Simulation summary

1. KSmS2 (space group #166): r²SCAN+rVV10 average vibrational frequency of the potassium atoms 129 cm-1, average vibrational frequency of the samarium atoms 110 cm-1, average vibrational frequency of the sulfur atoms 217 cm-1
2. NaCuZr2F11 (space group #2): r²SCAN average vibrational frequency of the sodium atoms 189 cm-1, average vibrational frequency of the copper atoms 212 cm-1, average vibrational frequency of the zirconium atoms 249 cm-1, average vibrational frequency of the fluorine atoms 288 cm-1
3. MgRhF6 (space group R-3): r²SCAN average vibrational frequency of the magnesium atoms 318 cm-1, average vibrational frequency of the rhodium atoms 284 cm-1, average vibrational frequency of the fluorine atoms 313 cm-1
4. MgVO3 (space group #63): r²SCAN+U average vibrational frequency of the magnesium atoms 344 cm-1, average vibrational frequency of the vanadium atoms 382 cm-1, average vibrational frequency of the oxygen atoms 450 cm-1
5. GeAsP (space group #4): r²SCAN+rVV10 average vibrational frequency of the germanium atoms 191 cm-1, average vibrational frequency of the arsenic atoms 168 cm-1, average vibrational frequency of the phosphorus atoms 285 cm-1
6. Hg2ZnTe3 (space group #9): r²SCAN+rVV10 average vibrational frequency of the mercury atoms 59 cm-1, average vibrational frequency of the zinc atoms 135 cm-1, average vibrational frequency of the tellurium atoms 112 cm-1
7. Na5Tb4Si4O16F (space group #82): r²SCAN average vibrational frequency of the sodium atoms 169 cm-1, average vibrational frequency of the terbium atoms 146 cm-1, average vibrational frequency of the silicon atoms 601 cm-1, average vibrational frequency of the oxygen atoms 469 cm-1, average vibrational frequency of the fluorine atoms 263 cm-1
8. Cs2Te (space group #62): r²SCAN+rVV10 average vibrational frequency of the cesium atoms 51 cm-1, average vibrational frequency of the tellurium atoms 65 cm-1
9. RbBeI3 (space group #12): r²SCAN+rVV10 average vibrational frequency of the rubidium atoms 53 cm-1, average vibrational frequency of the beryllium atoms 408 cm-1, average vibrational frequency of the iodine atoms 72 cm-1
10. C2H2CaO4 (space group #96): r²SCAN+rVV10 average vibrational frequency of the calcium atoms 209 cm-1, average vibrational frequency of the hydrogen atoms 1623 cm-1, average vibrational frequency of the carbon atoms 915 cm-1, average vibrational frequency of the oxygen atoms 447 cm-1
11. CaNbSi2O7 (space group #5): r²SCAN average vibrational frequency of the calcium atoms 215 cm-1, average vibrational frequency of the niobium atoms 236 cm-1, average vibrational frequency of the silicon atoms 585 cm-1, average vibrational frequency of the oxygen atoms 492 cm-1
12. B6O (space group R-3m): r²SCAN average vibrational frequency of the boron atoms 770 cm-1, average vibrational frequency of the oxygen atoms 627 cm-1
13. Ba2InBiO (space group #11): r²SCAN+rVV10 average vibrational frequency of the barium atoms 84 cm-1, average vibrational frequency of the indium atoms 106 cm-1, average vibrational frequency of the bismuth atoms 68 cm-1, average vibrational frequency of the oxygen atoms 300 cm-1
14. chalcopyrite AgGaS2 (space group I-42d): r²SCAN average vibrational frequency of the silver atoms 69 cm-1, average vibrational frequency of the gallium atoms 180 cm-1, average vibrational frequency of the sulfur atoms 264 cm-1
15. Y6SeO12 (space group R-3): r²SCAN average vibrational frequency of the yttrium atoms 195 cm-1, average vibrational frequency of the selenium atoms 305 cm-1, average vibrational frequency of the oxygen atoms 428 cm-1
16. low-temperature argyrodite Li6PS5I: r²SCAN average vibrational frequency of the lithium atoms 299 cm-1, average vibrational frequency of the phosphorus atoms 412 cm-1, average vibrational frequency of the sulfur atoms 233 cm-1, average vibrational frequency of the iodine atoms 62 cm-1